DFT results

| Formula | System | Functional | Mean O–Mg anchoring bond length, pre-kick [Å] | Initial Bader charge of the O recoil atom [e] | Average QTAIM charge of the Mg atoms directly bonded to it before the impulse [e] |
|---|---|---|---|---|---|
| initially bare MgO(100) surface with O replaced by 2 F (11.4 per nm²) | recoil ejection of O from the surface, O sitting 2.09 Å below the top atom, 4-fold coordinated to substrate Mg, kicked straight out along the normal, lateral cell area 1.41 nm², 0 K | DFT (r2SCAN) | 1.98 | -1.61 | 1.69 |